Calculated properties

| crystal | system | functional | remark | result |
|---|---|---|---|---|
| Ge-Te bond oxidation in an aqueous medium with H₂O₂ as the oxidizing agent (GeTe represented by a GeH₂(OH)-TeGeH₃ cluster) | stepwise oxidative pathway, 1 M etchant, 3 added explicit waters | PBE0-D3(BJ)/SMD//B3LYP-D4 | this method missed its lab check; in ωB97M-V/SMD it lies below a neighboring minimum, so is no barrier from that side | Gibbs energy of the second transition state relative to the separated reactants (2 H transfers, 25 °C) -120.2 kJ/mol |
| AuCu3-type LaPb₃ | relaxed using the r2SCAN functional | r2SCAN | - | product ρλ of resistivity and mean free path (constant mean free path) 10.6 ×10⁻¹⁶ Ω m² |
| SiHMe3 adsorbed on amorphous HfO2 with 6.7 OH per nm² | adsorbed as the whole molecule, 0.84 per square nanometre | r2SCAN+rVV10 | not checked against measurements; one small patch, and a learned potential made the glass | adsorption energy (negative if bound) -0.75 eV |
| amorphous Si3N4 with 4.3 NH2 and 4.3 NH per nm² | reaction N-H* + ZrCp(NMe2)3 → N-Zr(C5H5)(NMe2)2* + HNMe2 (ZrCp(NMe2)3 = (cyclopentadienyl)tris(dimethylamido)zirconium), 1.16 nm² cell, gas at 10 Pa | transition-state theory on rev-vdW-DF2//r2SCAN+rVV10 | this method missed its lab check on sticking probabilities; its edge-sharing tetrahedra may be unusually reactive; one patch of a glass that a learned potential made; the slab has a lower form | Arrhenius activation energy of the reaction from the adsorbed state (250 °C) 0.46 eV; log10 of the rate constant of the reaction from the adsorbed state in s⁻¹ (250 °C) 6.5; log10 of the reverse rate constant in s⁻¹ (250 °C) 10.4; log10 of the reaction probability per collision (250 °C) -4.3 |
| Ti-substituted HfO₂ (monoclinic, P21/c) with a Ti cation fraction of 12.5% | lattice-matched to the polar phase's (001) plane under -2% biaxial strain, own minimum-energy orientation, cation disorder from a single Hf₂₈Ti₄O₆₄ SQS | r2SCAN+rVV10 | not checked against measurements | shortest edge of the pseudocubic cell 4.878 Å; middle edge of the pseudocubic cell 5.108 Å; longest edge of the pseudocubic cell 5.296 Å |
| neutral Ru atom interacting with a neutral Te atom in vacuum | zero of energy at infinitely separated atoms, lowest electronic state obtained | scalar-relativistic LDA | not checked against measurements | interaction energy (1.4 Å apart) 42.35 eV; interaction energy (1.5 Å apart) 25.21 eV; interaction energy (1.6 Å apart) 14.10 eV; interaction energy (1.8 Å apart) 2.357 eV; interaction energy (2 Å apart) -2.285 eV; interaction energy (2.2 Å apart) -4.182 eV |
| Ti(NH₂)I₄ + H → Ti(NH₂)I₃ + HI reaction with all species adsorbed on N/Ti-terminated TiN(100) | - | rev-vdW-DF2 | this method puts whole depositions too far uphill | reaction energy (each species adsorbed separately) 0.15 eV |
| a-In–Ga–Zn–O with cation ratio In:Ga:Zn = 4:2:3 | In atom (neighbours O at 2.05, 2.10, 2.14, 2.14 and 2.29 Å; nearest metal Ga at 2.95 Å; 4.74 Å from the defect) at an O vacancy (charge +1; the missing O was bonded to 1 In, 1 Ga and 2 Zn; nearest metals Ga at 1.7 Å, Zn at 2.1 Å, Zn at 2.2 Å, In at 2.4 Å and Zn at 3.5 Å) | r2SCAN | a learned potential made the glass; this form is never the stable one in HSE06 | net s spin on the atom (in its PAW sphere) 0.004 electrons; net p spin on the atom (in its PAW sphere) 0.002 electrons; net d spin on the atom (in its PAW sphere) 0.000 electrons |